Calculated properties

With TASK on r2SCAN geometries, we obtain for rutile GeO₂ (P42/mnm) containing 2.2×10²¹ cm⁻³ substitutional W on Ge sites (6.25% site fraction) (neutral dopants repeated periodically, r2SCAN lattice constants of the undoped host, site symmetry mmm (D_2h), SOC neglected) (remark: not checked against measurements; another form is close in energy, and other methods may prefer it) a calculated mean energy of the second-lowest majority-spin W d gap level relative to the VBM of 3.10 eV, a calculated bottom of the second-lowest majority-spin W d level in the gap (above the valence band edge) of 3.01 eV, a calculated top of the second-lowest majority-spin W d level in the gap (above the valence band edge) of 3.16 eV, a filling of the second-lowest in-gap W d level (majority spin) of 100 % and a share on W of the second-lowest majority-spin W d level in the gap of 70 %.